{"formula": "Al2Si2O7", "sg": "P-1", "case": "temperature: 300", "xc": "Boltzmann equation in r²SCAN", "BTE-calculated mean phonon thermal conductivity κph at room temperature using the r²SCAN functional [W/(m K)]": 25.12, "lowest directional κL at room temperature (r2SCAN) [W/(m K)]": 20.5, "max-to-min anisotropy ratio of the phonon thermal conductivity at room temperature from r²SCAN BTE calculations": 1.35, "r2SCAN Boltzmann-equation mean phonon linewidth relative to frequency at room temperature [%]": 0.98, "fraction of the phonon thermal conductivity carried by interband tunneling at room temperature (r2SCAN BTE) [%]": 1.56}
{"formula": "lithium aluminum diselenide", "sg": "P-4m2, #115", "xc": "r²SCAN+rVV10", "shear modulus [GPa]": 20, "Young's modulus E [GPa]": 52}
{"formula": "AgC2N3", "sg": "P21/m", "case": "(001) surface", "xc": "r²SCAN+rVV10", "γ_surf [J/m²]": 0.19}
{"formula": "theta-aluminium oxide", "case": "temperature: 300", "lab value": "Al2O3 (corundum, R-3c): thermal conductivity 0.3 W/(cm K), or 30 W/(m K) (in the basal plane, 298 K)", "xc": "DFT-r2SCAN", "largest eigenvalue of κ_lat (r2SCAN, phonon BTE, T = 300 K) [W/(m K)]": 49.68, "isotope-pure κph at room temperature, averaged over directions (BTE, r2SCAN) [W/(m K)]": 37.95, "r2SCAN BTE 4ph share of heat-carrying phonon scattering at room temperature [%]": 3.3, "r2SCAN BTE mean free path Λ50 at 50% thermal conductivity accumulation at room temperature [nm]": 51.9, "lattice thermal conductivity κa at room temperature from r2SCAN BTE calculations [W/(m K)]": 28.27, "lattice contribution to the thermal conductivity along b at room temperature (Boltzmann transport, r2SCAN meta-GGA) [W/(m K)]": 49.68}
{"formula": "GeSi3C4", "sg": "I-42m", "xc": "DFT-r2SCAN", "ΔEf [eV atom⁻¹]": -0.13}
{"formula": "ordered Rb2Mg1.5Hg1.5Te4", "sg": "P-1, #2", "xc": "r²SCAN+rVV10", "ΔEf [eV atom⁻¹]": -0.88}
{"formula": "Li2IrAs (lithium iridium arsenide)", "sg": "F-43m, #216", "case": "(210)-oriented surface", "xc": "DFT-r2SCAN", "work function Φ [eV]": 3.07}
{"formula": "Al3SiS6 (10-11) surface", "sg": "P-6, #174", "xc": "DFT-r2SCAN", "γ_surf [J/m²]": 0.36}
{"formula": "Ca9In3O2 (calcium indium oxide)", "sg": "P-3m1, #164", "xc": "DFT-r2SCAN", "density [g/cm^3]": 3.40, "decomposition energy (negative if stable) [meV atom⁻¹]": 24, "cohesion energy [eV atom⁻¹]": 3.48, "DOS at EF [per eV per atom]": 0.48}
{"formula": "scheelite-type PbWO4", "sg": "I41/a", "xc": "r²SCANh", "net magnetic moment μ [μ_B/atom]": 0.00}
{"formula": "Co4PtGa5", "sg": "R-3m", "case": "(10-17) surface", "xc": "DFT-r2SCAN", "γ_surf [J/m²]": 1.46}
{"formula": "Au3Sn2Si3P6", "sg": "I-43m, #217", "xc": "DFT-r2SCAN", "shear modulus [GPa]": 41, "Young's modulus E [GPa]": 107}
{"formula": "TiNiB (titanium nickel boride)", "sg": "Cmcm, #63", "xc": "DFT-r2SCAN", "K0 [GPa]": 220}
{"formula": "Cd4SbPI2", "sg": "Pc, #7", "xc": "HISS", "HISS-predicted energy gap [eV]": 2.03, "calculated Eg^dir − Eg (HISS) [eV]": 0.00}
{"formula": "SmY3O6 (samarium yttrium oxide)", "sg": "Ia-3, #206", "xc": "DFT-r2SCAN", "remark": "4f levels left out", "calculated electronic band gap [eV]": 4.58}
{"formula": "germanium(II) telluride (100) surface", "sg": "Cmc21, #36", "xc": "r²SCAN+D4", "valence band maximum below the vacuum level [eV]": 4.90}